DFT results

hafnium trisulfide (space group Cmcm, No. 63); r2SCAN+rVV10; formation energy: -1.4 eV/atom
Ti2Pd3Pt3 (space group P63/mmc); r2SCAN; formation energy: -0.8 eV/atom
Rb2AgCaI5 (space group Cmc21, No. 36); r2SCAN+rVV10; formation energy: -1.5 eV/atom
IrPt2Ge4 (space group C2/m, No. 12); r2SCAN; formation energy: -0.4 eV/atom
Ba2NiRuGa6 (space group R-3m, No. 166); r2SCAN; formation energy: -0.5 eV/atom
K2Pu3Cl8 (space group C2/m, No. 12); r2SCAN+rVV10; formation energy: -2.3 eV/atom
Sc5CoAg2 (space group Pbam); r2SCAN; formation energy: -0.2 eV/atom
C6H11ClNO2Rh (space group P-1); r2SCAN+rVV10; formation energy: -0.4 eV/atom
Mg2Ni4ZnGe3 (space group P-4m2); r2SCAN; formation energy: -0.2 eV/atom
Cs2VOF4·H2O (space group C2/c, No. 15); r2SCAN+U; formation energy: -2.5 eV/atom
Ba2ScCl7 (space group P21/c, No. 14); r2SCAN+rVV10; formation energy: -2.8 eV/atom
Rb3InBr6 (space group P21/c, No. 14); r2SCAN+rVV10; formation energy: -1.6 eV/atom
ScTe (space group P4/nmm); r2SCAN+rVV10; formation energy: -1.3 eV/atom
YCu4Zn (space group F-43m); r2SCAN; formation energy: -0.2 eV/atom
FeGa(BO3)2 (space group R-3, No. 148); r2SCAN+U; formation energy: -2.3 eV/atom
CoIrAs6 (space group C2/m, No. 12); r2SCAN; formation energy: -0.4 eV/atom
PbAcTaO6 (space group P-31c, No. 163); r2SCAN; formation energy: -2.6 eV/atom
Ta4GeP (space group P4/mcc); r2SCAN; formation energy: -0.5 eV/atom
Ca3UZr2P6 (space group C2/m, No. 12); r2SCAN; formation energy: -1.4 eV/atom
TaMo7 (space group Cmmm, No. 65); r2SCAN; formation energy: -0.1 eV/atom
Zn16Al13 (space group I-43m, No. 217); r2SCAN; formation energy: 0.1 eV/atom
Sc3Co2Ga (space group P4/mmm, No. 123); r2SCAN; formation energy: -0.5 eV/atom
Mg2AlSi2 (space group P4/mbm, No. 127); r2SCAN; formation energy: 0.0 eV/atom
FeSbTe (space group P21/c, No. 14); r2SCAN; formation energy: 0.0 eV/atom